r2SCAN run on La2ZrS5 [Pnma], La and Zr on each other's sites, charge: 0 finished: total energy change on exchanging the positions of two nearby atoms = 1.75 eV
r2SCAN run on tetragonal Co₄GeMn₃ [I4/mmm, tetragonal], (101) slab, outermost layer a half layer of Co, subsurface Ge and, on the other side, outermost layer a half layer of Co, subsurface Mn, Co, Mn, Co and Mn finished: average surface energy = 2.43 J/m^2, mean direction-averaged surface stress (tensile positive) = 0.0 N/m
HSE06 run on α-alumina [R3̄c, rhombohedral], H in an interstitial position paired with an O self-interstitial (Hᵢ–Oᵢ) (remark: the host may rearrange around H_i–O_i(-3)) finished: pair binding energy for Fermi level at the conduction band minimum (> 0 is attractive) = -0.25 eV
r2SCAN run on Ba3Al4O9 [P-1], (010) surface, ending in O over 2 Al and, on the other side, ending in Ba over O finished: average surface energy = 1.01 J/m^2, position of filled surface states above the valence band edge = 0.36 eV, mean direction-averaged surface stress (tensile positive) = -0.1 N/m